Simulation summary

Crystal, Space group, Case, Theory, Median free path (heat carriers) [nm], Median speed (heat carriers) [km/s], Median lifetime (heat carriers) [ps]
Ba3PtSe2, Immm, at 300 K, r²SCAN+rVV10, 26, 1.5, 17
Bi1 In1 Se2, R3m, at a temperature of 300 K, r²SCAN+rVV10, 12, 1.3, 9.4
Ga1 P1 S3 Se1, P1, at a temperature of 600 K, r2SCAN meta-GGA, 25, 2.3, 9.8
ZnO, P63mc, at 300 K, r2SCAN meta-GGA, 100, 2.9, 39
4H-lead diiodide, P6₃mc, at a temperature of 300 K, r²SCAN+rVV10, 12, 1.0, 11
CsScGeS3, P21/m, at 300 K, r²SCAN+rVV10, 11, 2.0, 7.2
Cu2 Mg1 Si1 Te4, I4̄2m, at a temperature of 600 K, r²SCAN+rVV10, 57, 1.9, 26
Rh1 Sb1 Se4, C2/m, at a temperature of 300 K, r²SCAN+rVV10, 79, 2.6, 27
monoclinic lanthanum monosilicate, -, at a temperature of 600 K, r2SCAN meta-GGA, 9.3, 2.7, 2.8
double perovskite Ba₂MnMoO₆, -, at a temperature of 600 K, r²SCAN+U, 4.6, 2.7, 2.0
CrSbO5, C2/c, at 600 K, r²SCAN+U, 18, 2.9, 5.4
Ag1 Sc5 Se8, F4̄3m, at a temperature of 600 K, r²SCAN+rVV10, 23, 1.9, 9.5